DFT results

Q: What does GW (G₀W₀@PBEsol) give for C₁₀H₁₆N₂O₂ (space group P-1)?
A: The calculated band gap is 5.32 eV.

Task: estimate the HSE result for GeO₄Si₃Sr₁₂ (space group Pm) (+3% uniaxial strain along [001]).
Answer: calculated band gap 0.98 eV

Task: estimate the r²SCAN result for GeNb₂O₆ (space group C2/c) (on the lattice of Nb2SnO6).
Answer: m_e* 1.37 m_e

Q: What does rVV10 give for Bi₂GaSbTe₆ (space group P1)?
A: The total energy with respect to the Pm configuration with 30% unlike-atom pairs is -12.84 meV atom⁻¹.

Q: What does HISS give for C₆CrGe₃Ta₂ (space group P3m1) (on the lattice of Ta2TiGe3C6)?
A: The total magnetic moment per atom is 0.23 μB per atom.

Q: What does r²SCAN give for Br₆Ge₂Pb (space group C2/m)?
A: The first-shell ⟨d⟩ at the Br site is 2.549 Å.

Q: What does GGA-PBEsol give for SrMg5Sn2O (space group Cm)?
A: The density of states within about 0.2 eV of the Fermi energy is 0.324 states/eV per atom.

Q: What does mBEEF give for AgGe₂Te₃ (space group C2/c) (remark: doubtful: it includes the strain energy of another functional's geometry)?
A: The ΔE relative to the Immm configuration is 5.691 meV atom⁻¹.

Task: estimate the r²SCAN result for CrLuO₄ (space group I4₁/amd) (spins ferromagnetic).
Answer: enthalpy of formation -2.77 eV/atom

Task: estimate the r²SCAN result for BiCsKMg₂Sb (space group Aem2).
Answer: orientationally averaged effective hole mass (harmonic average) 0.477 m_e

Task: estimate the GGA-PBEsol result for Ge₃W₅ (space group I4/mcm) (-3% biaxial strain in the (001) plane, other dimensions held).
Answer: density of states within about 0.4 eV of the Fermi energy 0.598 states/eV per atom, ΔE vs. the undeformed cell 59.29 meV atom⁻¹ and ⟨σ_∥⟩ (tension positive) -22.48 GPa

Task: estimate the HSE06+BSE result for Xe (space group Fm-3m).
Answer: median photon energy of the optical transitions 8.269 eV